DFT results

Compound	Space group	System	Theory	Result
PdFeCo6	Cmmm	-	HSE03	DOS near EF (about ±0.2 eV) 0.351 states/eV per atom; electron spin polarization in an energy window around EF -35.55 %; maximum site-projected spin moment 3.368 μB
BaSrRhSi	R3m	-	r²SCAN	DOS near EF (about ±0.2 eV) 0.901 states/eV per atom
Ru8Si	I4/mmm	+2.4% uniaxial strain along [110]	r²SCAN	DOS near EF (about ±0.2 eV) 0.910 states/eV per atom; E_strain 7.521 meV atom⁻¹; tension-positive uniaxial stress 7.374 GPa
NiIr7	I4/mmm	-	GGA-PBEsol	DOS near EF (about ±0.2 eV) 1.147 states/eV per atom; shear modulus (VRH average) 205.5 GPa; Young's modulus (Voigt–Reuss–Hill average) 518.9 GPa; single-crystal elastic constant C11 579.3 GPa; single-crystal elastic constant C12 263.9 GPa; single-crystal elastic constant C13 254.0 GPa
TiWNiSi3	Amm2	-	SCAN	DOS near EF (about ±0.2 eV) 0.472 states/eV per atom
Pd5CuP	P4/mmm	-	rSCAN	DOS near EF (about ±0.2 eV) 0.462 states/eV per atom
AlB2-type TiB2	P6/mmm	-	rVV10	DOS near EF (about ±0.2 eV) 0.138 states/eV per atom
MoSi	P213	-	WC	DOS near EF (about ±0.2 eV) 0.682 states/eV per atom
ReRuFeAl	F-43m	-	PBEsol+SOC	DOS near EF (about ±0.2 eV) 0.955 states/eV per atom; maximum site-projected spin moment 1.430 μB; largest absolute orbital contribution to an atom's magnetic moment 0.080 μB
La3SnO2	I4/mmm	-	WC	DOS near EF (about ±0.2 eV) 0.415 states/eV per atom
MnCoIn	I4mm	-	r²SCAN	DOS near EF (about ±0.2 eV) 0.243 states/eV per atom; mean Fermi velocity ⟨vF⟩ 7.730 10⁵ m/s; electron spin polarization in an energy window around EF 36.02 %; maximum site-projected spin moment 3.716 μB; orbital magnetic moment of the most magnetic element 0.015 μB
Ba2Sn3Ge	Imm2	-	GGA-PBEsol	DOS near EF (about ±0.2 eV) 0.492 states/eV per atom
MgCo6GaC2	Fm-3m	no spin	r2SCAN-L	DOS near EF (about ±0.2 eV) 0.818 states/eV per atom
Cs2LiVI6	P-3m1	+3% uniaxial strain along [0001]	MS0	DOS near EF (about ±0.2 eV) 0.515 states/eV per atom; electron spin polarization in an energy window around EF 99.97 %; maximum site-projected spin moment 2.025 μB
IrCuZnGa	I-4m2	+2.4% biaxial strain in the (001) plane, other dimensions held	LDA	DOS near EF (about ±0.2 eV) 0.349 states/eV per atom; mean Fermi velocity ⟨vF⟩ 6.835 10⁵ m/s
Fe7Co2	P-3m1	+1.5% biaxial strain in the (0001) plane	GGA-PBEsol	DOS near EF (about ±0.2 eV) 0.607 states/eV per atom; electron spin polarization in an energy window around EF 6.62 %; maximum site-projected spin moment 2.566 μB; average in-plane stress (tensile positive) 6.299 GPa